Calculated properties

With WC, we obtain for the (1 1 0) surface of copper (Cu) (No. 225) (slab thickness = 5.0 Å) (remark: doubtful) an average DOS within approximately ±0.2 eV of the Fermi level of 0.375 states/eV per atom.
With PBEsol, we obtain for the (1 0 0) surface of ordered PtGe0.5Si0.5 (No. 31) (slab thickness = 7.3 Å) an average DOS within approximately ±0.2 eV of the Fermi level of 0.404 states/eV per atom.
Calculations on the (101) surface of θ-Al2Cu (I4/mcm) (3.8 Å film) with PBE yield an average DOS within approximately ±0.2 eV of the Fermi level of 0.510 states/eV per atom.
Calculations on the (11-20) surface of TaSiC2 (No. 160) (slab thickness = 8.0 Å) with optB88-vdW yield an average DOS within approximately ±0.2 eV of the Fermi level of 0.240 states/eV per atom.
With PBE+D3(BJ), we obtain for a two-dimensional structure of CdSnGe2Te2 (No. 160) (2L) an average DOS within approximately ±0.2 eV of the Fermi level of 0.352 states/eV per atom.
With LDA (VWN), we obtain for zirconium(III) nitride (ZrN) (No. 194) an average DOS within approximately ±0.2 eV of the Fermi level of 0.257 states/eV per atom.
With PW91, we obtain for the (0 0 1) surface of C54-titanium disilicide (slab thickness = 4.2 Å) an average DOS within approximately ±0.2 eV of the Fermi level of 0.755 states/eV per atom.
Calculations on SnCSi6 (No. 160) with PBE (remark: doubtful) yield an average DOS within approximately ±0.2 eV of the Fermi level of 0.089 states/eV per atom.
With AM05, we obtain for the (0 1 0) surface of HfWCo2Si2 (No. 26) (slab thickness = 7.1 Å) an average DOS within approximately ±0.2 eV of the Fermi level of 0.993 states/eV per atom.
With r2SCAN, we obtain for the (10-11) surface of NaIn2 (P6/mmm) (8.3 Å film) an average DOS within approximately ±0.2 eV of the Fermi level of 0.492 states/eV per atom.
Calculations on the (10-10) surface of manganese bismuthide (MnBi) (No. 194) (slab thickness = 11.0 Å) with r2SCAN yield an average DOS within approximately ±0.2 eV of the Fermi level of 0.393 states/eV per atom and a maximum atom-resolved spin moment of 3.899 μ_B.
Calculations on the (10-10) surface of PtSeTe (No. 164) (slab thickness = 17.0 Å) with PBEsol yield an average DOS within approximately ±0.2 eV of the Fermi level of 0.428 states/eV per atom.